First-principles data

r2SCAN predicts that a Zn atom (bonded to 4 O; 2.08 Å from the defect) at an O vacancy (charge 0; the missing O was bonded to 2 Ga and 1 Zn; nearest metals Ga at 1.5 Å, Ga at 1.7 Å, Zn at 2.1 Å, Ga at 3.2 Å and In at 3.5 Å) in amorphous InGaZnO_x (In/Ga/Zn molar ratio 10/1/1) (remark: not checked against measurements; a learned potential made the glass; it may ionize in a larger cell; with the core hole its sign may differ) has a ΔE_B(Zn 1s, initial state) with respect to the pristine-film Zn average of 0.27 eV and an initial-state chemical shift of the Zn 1s XPS binding energy from the same atom's defect-free value of 0.21 eV.
r2SCAN predicts that a Zn atom (bonded to 5 O; to 4 O without the defect; 3.35 Å from the defect) at an O vacancy (charge +2; the missing O was bonded to 3 Ga; nearest metals Ga at 1.7 Å, Ga at 1.9 Å, Ga at 2.5 Å, Ga at 3.3 Å and Zn at 3.3 Å) in amorphous gallium-zinc oxide (2:1 Ga:Zn) (remark: not checked against measurements; a learned potential made the glass; includes a lasting rearrangement of the glass; without the cell's charged background, about 0.2 eV higher per unit of positive charge; with the core hole its sign may differ) has a ΔE_B(Zn 1s, initial state) with respect to the pristine-film Zn average of -0.32 eV and an initial-state chemical shift of the Zn 1s XPS binding energy from the same atom's defect-free value of -0.49 eV.
r2SCAN predicts that a Zn atom (bonded to 4 O; to 5 O without the defect; 3.67 Å from the defect) at interstitial H (charge -1; as H on metal; nearest metals Zn at 1.6 Å, Zn at 1.6 Å, Zn at 2.6 Å, Zn at 2.7 Å and Zn at 2.9 Å) in amorphous indium-zinc oxide (1:5 In:Zn) (remark: not checked against measurements; a learned potential made the glass; the structure isn't a minimum in HSE06; usually not the lowest form at this charge; includes a lasting rearrangement of the glass; without the cell's charged background, about 0.2 eV higher per unit of positive charge; with the core hole its sign may differ) has a ΔE_B(Zn 1s, initial state) with respect to the pristine-film Zn average of -0.38 eV and an initial-state chemical shift of the Zn 1s XPS binding energy from the same atom's defect-free value of 0.20 eV.
r2SCAN predicts that a Zn atom (bonded to 3 O and 1 H; to 4 O without the defect; 1.67 Å from the defect) at an O vacancy holding two H (charge 0; as two H on metals; the missing O was bonded to 2 Ga and 1 Zn; nearest metals Ga at 1.7 Å, Ga at 2.9 Å, Ga at 3.1 Å, Zn at 3.6 Å and Ga at 3.7 Å) in amorphous gallium-zinc oxide (1:1 Ga:Zn) (remark: not checked against measurements; a learned potential made the glass; includes a lasting rearrangement of the glass; with the core hole its sign may differ) has a ΔE_B(Zn 1s, initial state) with respect to the pristine-film Zn average of 0.31 eV and an initial-state chemical shift of the Zn 1s XPS binding energy from the same atom's defect-free value of 0.18 eV.
r2SCAN predicts that a Zn atom (neighbours O at 1.93, 1.93, 1.95 and 2.07 Å; nearest metal Zn at 2.71 Å; 2.78 Å from the defect) at interstitial H (charge +1; as a hydroxyl; nearest metals In at 2.7 Å, In at 2.8 Å, Zn at 2.8 Å, Zn at 2.8 Å and Ga at 3.1 Å) in amorphous InGaZnO_x (In/Ga/Zn molar ratio 2/1/3) (remark: not checked against measurements; a learned potential made the glass; includes a lasting rearrangement of the glass; without the cell's charged background, about 0.2 eV higher per unit of positive charge; with the core hole its sign may differ) has a ΔE_B(Zn 1s, initial state) with respect to the pristine-film Zn average of 0.04 eV and an initial-state chemical shift of the Zn 1s XPS binding energy from the same atom's defect-free value of 0.17 eV.
r2SCAN predicts that a Zn atom (bonded to 4 O; to 5 O without the defect; 3.73 Å from the defect) at interstitial H (charge +1; as a hydroxyl; nearest metals In at 2.6 Å, In at 2.7 Å, In at 2.7 Å, Zn at 2.9 Å and Ga at 2.9 Å) in amorphous InGaZnO_x (In/Ga/Zn molar ratio 5/1/6) (remark: not checked against measurements; a learned potential made the glass; includes a lasting rearrangement of the glass; without the cell's charged background, about 0.2 eV higher per unit of positive charge; with the core hole its sign may differ) has a ΔE_B(Zn 1s, initial state) with respect to the pristine-film Zn average of 0.38 eV and an initial-state chemical shift of the Zn 1s XPS binding energy from the same atom's defect-free value of 0.40 eV.
r2SCAN gives a Zn atom (bonded to 4 O; 3.97 Å from the defect) at an O vacancy holding one H (charge -1; as H on metal; the missing O was bonded to 1 In, 2 Ga and 1 Zn; nearest metals Zn at 1.6 Å, Ga at 2.0 Å, Ga at 2.1 Å, In at 2.5 Å and Ga at 2.9 Å) in amorphous InGaZnO_x (In/Ga/Zn molar ratio 2/3/1) (remark: not checked against measurements; a learned potential made the glass; it may ionize in a larger cell; metals trap two of the electrons, and in HSE06 such forms are almost never as stable as charge +1; without the cell's charged background, about 0.2 eV higher per unit of positive charge; with the core hole its sign may differ) a ΔE_B(Zn 1s, initial state) with respect to the pristine-film Zn average of 0.17 eV and an initial-state chemical shift of the Zn 1s XPS binding energy from the same atom's defect-free value of -0.01 eV.
r2SCAN predicts that a Zn atom (bonded to 4 O; 3.54 Å from the defect) at two interstitial H from a split H2 (charge 0; as one H on metal and a hydroxyl; the metals nearest to either H are Zn at 1.8 Å, In at 2.0 Å, Zn at 2.5 Å, In at 2.6 Å and In at 2.6 Å) in amorphous In-Zn oxide (In:Zn = 2:1) (remark: not checked against measurements; a learned potential made the glass; with the core hole its sign may differ) has a ΔE_B(Zn 1s, initial state) with respect to the pristine-film Zn average of 0.35 eV and an initial-state chemical shift of the Zn 1s XPS binding energy from the same atom's defect-free value of 0.01 eV.
r2SCAN gives a Zn atom (bonded to 4 O; 3.90 Å from the defect) at an O vacancy (charge +2; the missing O was bonded to 4 Zn; nearest metals Zn at 2.1 Å, Zn at 2.6 Å, Zn at 2.8 Å, Zn at 2.9 Å and Ga at 3.5 Å) in amorphous In-Ga-Zn oxide (In:Ga:Zn = 1:3:6) (remark: not checked against measurements; a learned potential made the glass; without the cell's charged background, about 0.2 eV higher per unit of positive charge; with the core hole its sign may differ) a ΔE_B(Zn 1s, initial state) with respect to the pristine-film Zn average of -0.19 eV and an initial-state chemical shift of the Zn 1s XPS binding energy from the same atom's defect-free value of 0.11 eV.
r2SCAN predicts that a Zn atom (bonded to 4 O; to 5 O without the defect; 3.61 Å from the defect) at an O vacancy holding one H (charge +1; as H on metal; the missing O was bonded to 3 In and 2 Zn; nearest metals Zn at 1.9 Å, In at 2.1 Å, In at 2.5 Å, In at 2.7 Å and Zn at 2.7 Å) in amorphous indium-zinc oxide (1:2 In:Zn) (remark: not checked against measurements; a learned potential made the glass; without the cell's charged background, about 0.2 eV higher per unit of positive charge; with the core hole its sign may differ) has a ΔE_B(Zn 1s, initial state) with respect to the pristine-film Zn average of 0.07 eV and an initial-state chemical shift of the Zn 1s XPS binding energy from the same atom's defect-free value of 0.15 eV.
r2SCAN gives a Zn atom (bonded to 4 O; 3.56 Å from the defect) at an O vacancy (charge +2; the missing O was bonded to 2 In and 1 Ga; nearest metals In at 2.2 Å, Ga at 2.8 Å, In at 3.0 Å, Zn at 3.2 Å and Ga at 3.3 Å) in amorphous InGaZnO_x (In/Ga/Zn molar ratio 1/3/2) (remark: not checked against measurements; a learned potential made the glass; without the cell's charged background, about 0.2 eV higher per unit of positive charge; with the core hole its sign may differ) a ΔE_B(Zn 1s, initial state) with respect to the pristine-film Zn average of -0.21 eV and an initial-state chemical shift of the Zn 1s XPS binding energy from the same atom's defect-free value of 0.04 eV.
r2SCAN gives a Zn atom (bonded to 5 O and 1 H; to 6 O without the defect; 2.05 Å from the defect) at interstitial H (charge -1; as H on metal; nearest metals Ga at 1.6 Å, Zn at 2.0 Å, Ga at 3.1 Å, Zn at 3.1 Å and Zn at 3.2 Å) in amorphous Ga-Zn oxide (Ga:Zn = 5:1) (remark: not checked against measurements; a learned potential made the glass; usually not the lowest form at this charge; includes a lasting rearrangement of the glass; without the cell's charged background, about 0.2 eV higher per unit of positive charge; with the core hole its sign may differ) a ΔE_B(Zn 1s, initial state) with respect to the pristine-film Zn average of 0.13 eV and an initial-state chemical shift of the Zn 1s XPS binding energy from the same atom's defect-free value of 0.14 eV.
r2SCAN predicts that a Zn atom (bonded to 3 O; to 4 O without the defect; 1.70 Å from the defect) at an O vacancy with one H 3.0 Å away (charge -1; as H on metal; the missing O was bonded to 1 Ga and 2 Zn; the metals nearest to the vacant site are Ga at 1.6 Å, Zn at 1.7 Å, Zn at 2.0 Å, Zn at 3.0 Å and Zn at 3.2 Å) in amorphous In-Ga-Zn oxide (In:Ga:Zn = 5:1:3) (remark: not checked against measurements; a learned potential made the glass; it may ionize in a larger cell; metals trap two of the electrons, and in HSE06 such forms are almost never as stable as charge +1; without the cell's charged background, about 0.2 eV higher per unit of positive charge; with the core hole its sign may differ) has a ΔE_B(Zn 1s, initial state) with respect to the pristine-film Zn average of 0.48 eV and an initial-state chemical shift of the Zn 1s XPS binding energy from the same atom's defect-free value of 0.79 eV.
r2SCAN predicts that a Zn atom (bonded to 5 O; to 4 O without the defect; 3.35 Å from the defect) at interstitial H (charge -1; as a hydroxyl; nearest metals Zn at 2.4 Å, In at 2.7 Å, In at 3.1 Å, Ga at 3.1 Å and Ga at 3.2 Å) in amorphous In-Ga-Zn oxide (In:Ga:Zn = 4:1:1) (remark: not checked against measurements; a learned potential made the glass; it may ionize in a larger cell; metals trap two of the electrons, and in HSE06 such forms are almost never as stable as charge +1; includes a lasting rearrangement of the glass; without the cell's charged background, about 0.2 eV higher per unit of positive charge; with the core hole its sign may differ) has a ΔE_B(Zn 1s, initial state) with respect to the pristine-film Zn average of 0.41 eV and an initial-state chemical shift of the Zn 1s XPS binding energy from the same atom's defect-free value of 0.12 eV.
r2SCAN gives a Zn atom (bonded to 4 O; 3.71 Å from the defect) at an O vacancy (charge +2; the missing O was bonded to 2 Ga and 2 Zn; nearest metals Ga at 2.1 Å, Zn at 2.2 Å, Zn at 2.5 Å, Ga at 2.6 Å and Ga at 3.4 Å) in amorphous In-Ga-Zn oxide (In:Ga:Zn = 1:2:1) (remark: not checked against measurements; a learned potential made the glass; without the cell's charged background, about 0.2 eV higher per unit of positive charge; with the core hole its sign may differ) a ΔE_B(Zn 1s, initial state) with respect to the pristine-film Zn average of 0.36 eV and an initial-state chemical shift of the Zn 1s XPS binding energy from the same atom's defect-free value of -0.06 eV.
r2SCAN predicts that a Zn atom (bonded to 4 O; 3.91 Å from the defect) at an O vacancy holding one H (charge +1; as H on metal; the missing O was bonded to 4 Zn; nearest metals Zn at 1.7 Å, Zn at 2.0 Å, Zn at 2.2 Å, Zn at 2.7 Å and Zn at 3.2 Å) in amorphous Ga-Zn oxide (Ga:Zn = 1:2) (remark: not checked against measurements; a learned potential made the glass; without the cell's charged background, about 0.2 eV higher per unit of positive charge; with the core hole its sign may differ) has a ΔE_B(Zn 1s, initial state) with respect to the pristine-film Zn average of 0.06 eV and an initial-state chemical shift of the Zn 1s XPS binding energy from the same atom's defect-free value of -0.03 eV.
r2SCAN gives a Zn atom (bonded to 4 O; 3.30 Å from the defect) at an O vacancy (charge 0; the missing O was bonded to 1 In and 2 Ga; nearest metals Ga at 1.3 Å, In at 1.9 Å, Ga at 2.0 Å, Zn at 3.3 Å and Ga at 3.4 Å) in amorphous InGaZnO_x (In/Ga/Zn molar ratio 1/4/1) (remark: not checked against measurements; a learned potential made the glass; with the core hole its sign may differ) a ΔE_B(Zn 1s, initial state) with respect to the pristine-film Zn average of 0.21 eV and an initial-state chemical shift of the Zn 1s XPS binding energy from the same atom's defect-free value of 0.12 eV.
r2SCAN gives a Zn atom (bonded to 4 O; 2.92 Å from the defect) at an O vacancy with one H 2.1 Å away (charge -1; as H on metal; the missing O was bonded to 2 In and 2 Zn; the metals nearest to the vacant site are Zn at 1.7 Å, In at 2.0 Å, Zn at 2.3 Å, In at 2.6 Å and Zn at 2.6 Å) in amorphous indium-zinc oxide (1:3 In:Zn) (remark: not checked against measurements; a learned potential made the glass; it may ionize in a larger cell; metals trap two of the electrons, and in HSE06 such forms are almost never as stable as charge +1; without the cell's charged background, about 0.2 eV higher per unit of positive charge; with the core hole its sign may differ) a ΔE_B(Zn 1s, initial state) with respect to the pristine-film Zn average of -0.04 eV and an initial-state chemical shift of the Zn 1s XPS binding energy from the same atom's defect-free value of -0.14 eV.
r2SCAN predicts that a Zn atom (bonded to 4 O; 2.96 Å from the defect) at an O vacancy (charge +2; the missing O was bonded to 2 Ga and 1 Zn; nearest metals Zn at 2.3 Å, Ga at 2.9 Å, Ga at 2.9 Å, Zn at 3.0 Å and Zn at 3.2 Å) in amorphous gallium-zinc oxide (1:5 Ga:Zn) (remark: not checked against measurements; a learned potential made the glass; includes a lasting rearrangement of the glass; without the cell's charged background, about 0.2 eV higher per unit of positive charge; with the core hole its sign may differ) has a ΔE_B(Zn 1s, initial state) with respect to the pristine-film Zn average of 0.18 eV and an initial-state chemical shift of the Zn 1s XPS binding energy from the same atom's defect-free value of -0.25 eV.
r2SCAN predicts that a Zn atom (bonded to 4 O; 2.44 Å from the defect) at interstitial H (charge +1; as a hydroxyl; nearest metals Zn at 2.4 Å, Zn at 2.6 Å, Ga at 2.6 Å, In at 2.8 Å and Ga at 2.8 Å) in amorphous InGaZnO_x (In/Ga/Zn molar ratio 1/1/2) (remark: not checked against measurements; a learned potential made the glass; without the cell's charged background, about 0.2 eV higher per unit of positive charge; with the core hole its sign may differ) has a ΔE_B(Zn 1s, initial state) with respect to the pristine-film Zn average of 0.54 eV and an initial-state chemical shift of the Zn 1s XPS binding energy from the same atom's defect-free value of 0.52 eV.
r2SCAN predicts that a Zn atom (bonded to 5 O; 2.64 Å from the defect) at an O vacancy holding one H (charge -1; as H on metal; the missing O was bonded to 1 In, 2 Ga and 1 Zn; nearest metals Ga at 1.8 Å, In at 1.9 Å, Ga at 2.3 Å, Zn at 2.3 Å and Ga at 3.5 Å) in amorphous In-Ga-Zn oxide (In:Ga:Zn = 3:2:1) (remark: not checked against measurements; a learned potential made the glass; metals trap two of the electrons, and in HSE06 such forms are almost never as stable as charge +1; without the cell's charged background, about 0.2 eV higher per unit of positive charge; with the core hole its sign may differ) has a ΔE_B(Zn 1s, initial state) with respect to the pristine-film Zn average of -0.10 eV and an initial-state chemical shift of the Zn 1s XPS binding energy from the same atom's defect-free value of -0.08 eV.
r2SCAN gives a Zn atom (bonded to 4 O; 3.40 Å from the defect) at an O vacancy with one H 2.1 Å away (charge -1; as H on metal; the missing O was bonded to 2 In, 1 Ga and 1 Zn; the metals nearest to the vacant site are In at 1.3 Å, In at 2.1 Å, Ga at 2.3 Å, Zn at 2.7 Å and Ga at 3.4 Å) in a-InGaZnO4 (cooling rate 3 K/ps) (remark: not checked against measurements; a learned potential made the glass; metals trap two of the electrons, and in HSE06 such forms are almost never as stable as charge +1; without the cell's charged background, about 0.2 eV higher per unit of positive charge; with the core hole its sign may differ) a ΔE_B(Zn 1s, initial state) with respect to the pristine-film Zn average of 0.55 eV and an initial-state chemical shift of the Zn 1s XPS binding energy from the same atom's defect-free value of 0.29 eV.
r2SCAN predicts that a Zn atom (bonded to 4 O; 3.75 Å from the defect) at interstitial H (charge -1; as H on metal; nearest metals Zn at 1.6 Å, Zn at 1.7 Å, In at 3.3 Å, Zn at 3.5 Å and In at 3.6 Å) in amorphous indium-zinc oxide (1:1 In:Zn) (remark: not checked against measurements; a learned potential made the glass; usually not the lowest form at this charge; without the cell's charged background, about 0.2 eV higher per unit of positive charge; with the core hole its sign may differ) has a ΔE_B(Zn 1s, initial state) with respect to the pristine-film Zn average of -0.07 eV and an initial-state chemical shift of the Zn 1s XPS binding energy from the same atom's defect-free value of -0.01 eV.
r2SCAN gives a Zn atom (bonded to 4 O; 3.41 Å from the defect) at an O vacancy with one H 3.4 Å away (charge -1; as H on metal; the missing O was bonded to 3 In and 1 Zn; the metals nearest to the vacant site are In at 1.7 Å, In at 2.0 Å, In at 2.4 Å, In at 2.5 Å and Zn at 3.7 Å) in amorphous indium-zinc oxide (5:1 In:Zn) (remark: not checked against measurements; a learned potential made the glass; the structure isn't a minimum in HSE06; it may ionize in a larger cell; metals trap two of the electrons, and in HSE06 such forms are almost never as stable as charge +1; without the cell's charged background, about 0.2 eV higher per unit of positive charge; with the core hole its sign may differ) a ΔE_B(Zn 1s, initial state) with respect to the pristine-film Zn average of 0.12 eV and an initial-state chemical shift of the Zn 1s XPS binding energy from the same atom's defect-free value of -0.13 eV.